DFT results

(Zn, Nb) co-doped BaZrO$_{3}$ perovskite (1 Zn and 2 Nb on Zr sites per 8 f.u.), minimum-energy configuration among those sampled, fully optimized, P4/m symmetry, a ≤ b ≤ c in pseudocubic notation
functional: PBEsol on r2SCAN+rVV10 geometries
remark: not checked against measurements; its symmetry isn't settled
mean Ba Born charge Z* parallel to a: 2.75 e
mean Born charge of barium in the b direction: 2.78 e
average c-axis Born charge of barium: 2.78 e
mean Zn Born charge Z* parallel to a: 2.79 e
mean Born charge of zinc in the b direction: 2.99 e
average c-axis Born charge of zinc: 2.99 e